Compound  Symmetry  Theory  Maximum site-projected spin moment [Bohr magnetons]  experimental value
CaFe2O4  No. 62  PBE+U  4.260  ordered moment 4 μB (for Fe, 4.2 K)
PbRu2ZrO6  No. 123  LDA  0.002  -